Compound & Space group & Theory & Remark & Mixing energy relative to PdSe₂ and PdS₂ in the P3̄m1 structure [meV atom⁻¹] \\
\hline
ordered PdSe₀.₂₅S₁.₇₅ & P3m1, trigonal & PET-OMat-S (machine-learned potential) & doubtful: it includes the strain energy of another functional's geometry & 3.163 \\